DFT results

Q: What does DD-PBE0 on HSE06 geometries give for Bi on Si's site next to a vacancy of Si in diamond cubic Si (Fd-3m) (charge +1, spin 1, about Cs symmetry) (remark: the ground state is unsure)?
A: The total bismuth spin population is 0.05 electrons and the total silicon spin population is 1.95 electrons.

Task: estimate the DD-PBE0 on HSE06 geometries result for the Ag_Zn-Na_Zn complex in O1 Zn1 (charge 0, spin 1, about Cs symmetry, nucleus: Na with 4 O at 2.17 to 2.24 Å, part of the defect, 3.2 Å from the atom with the most spin).
Answer: ²³Na quadrupolar coupling constant CQ 1.89 MHz and Voronoi atomic spin population ρ 0.001 electrons